{"compound": "SiO₂(101) (α-cristobalite, single SiOH: 4.9 nm⁻²)", "system": "C atom (in C2H8NSi; bonded to 3 H and N; one of 2 alike) of the adsorbed product of the step O-SiH(NMe2)2* → O-SiH2(NMe2)* + MeN=CH2 (earlier: SiH(NMe2)3 binds at O-H and loses NMe2 as HNMe2), surface concentration Γ = 0.61 nm⁻²", "method": "HSE06 ΔSCF on r²SCAN+rVV10 geometries", "remark": "its lab check passed, but had no case like this; the product may have lower forms", "carbon 1s ionisation energy referred to the adsorbate-free surface's vacuum level after calibration against a single measured line [eV]": 291.41}
{"compound": "Si(100)-(2×1), with one H on each dimer atom", "system": "C atom (in C3H6O2; bonded to 2 O and C, and to Si of the surface) of reacted EtCOOH (inserted into a surface Si-Si bond), coverage 0.85 per nm²", "method": "PBEsol ΔSCF on r²SCAN+rVV10 geometries", "remark": "other products may be lower", "carbon 1s ionisation energy referred to the adsorbate-free surface's vacuum level after calibration against a single measured line [eV]": 291.86}
{"compound": "bare α-Al2O3(0001)", "system": "C atom (bonded to 3 F and C; one of 2 alike) of intact adsorbed hexafluoroacetylacetone (enol), coverage 0.73 per nm²", "method": "r²SCAN ΔSCF on r²SCAN+rVV10 geometries", "remark": "its lab check passed, but had no case like this; at best metastable, as a reacted form is lower; a bond of the surface opens; less sure, as electrons probably drifted into a level that the hole pulls down", "carbon 1s ionisation energy referred to the adsorbate-free surface's vacuum level after calibration against a single measured line [eV]": 298.00}
{"compound": "clean W(110)", "system": "C atom (in C10H9ClHf; bonded to H, 2 C and Hf; one of 7 alike) of reacted HfCp2Cl2 (split into C10H9ClHf (on W), H (on W) and Cl (on W)), surface concentration Γ = 0.88 nm⁻²", "method": "PBEsol ΔSCF on r²SCAN+rVV10 geometries", "remark": "its lab check passed, but had no case like this; other products may be lower; a charge-transfer final state, so the main line may lie higher", "C 1s XPS peak position on a Fermi-referenced binding-energy scale calibrated with one measured line [eV]": 285.06}